First-principles data

When the reaction C3H9Si* + H2 → C3H10Si + H* at a full inhibitor layer of (dimethylamino)trimethylsilane (bound by SiMe3(NMe2) + H* → SiC3H9* + C2H7N; 2.8 per nm²) on amorphous SiO₂ surface with an OH density of 4.1 nm⁻² (simulation cell cross-section 1.45 nm²) is calculated with r2SCAN+rVV10 (remark: one patch of a glass that a learned potential made; the slab has a lower form), the Bader partial charge on the reacting O atom in the transition-state structure is -1.55 e and the Bader partial charge on the reacting Si atom in the transition-state structure is 2.95 e.
We ran r2SCAN+rVV10 on the etch step CF4(g) → CF2 (on 1 O) + 2 F (each on 1 Al) (CF4 breaking its C-F bond) on bare alpha-Al₂O₃(0001) (1.37 nm^2 surface supercell) and found that its net Bader charge on the reacting O atom at the saddle point is -1.62 e, its net Bader charge on the reacting Al atom at the saddle point is 2.59 e, its net Bader charge on the reacting C atom at the saddle point is 2.62 e and its net Bader charge on the reacting F atom at the saddle point is -0.85 e.
We ran r2SCAN+rVV10 on the reaction HfCl4 → HfCl3* + Cl* on bare amorphous HfO2 (1.19 nm² cell) (remark: an unconfirmed saddle; one patch of a glass that a learned potential made; other bonds change too) and found that its Bader partial charge on the reacting O atom in the transition-state structure is -1.34 e and its Bader partial charge on the reacting Cl atom in the transition-state structure is -0.71 e.